Simulation summary

compound & case & theory & remark & equilibrium defect charge state across the full band gap of Si0.5Ge0.5 [e] \\
\hline
Si dangling bond (backed by two Si and one Ge) with N in place of the Si near the interface of SiO2 on Si0.5Ge0.5(001) strained to Si & 0.8 Å deep in Si0.5Ge0.5, measured from interface 2 & HSE06 hybrid DFT & one site in one model; shallow levels aren't counted & 0.00 \\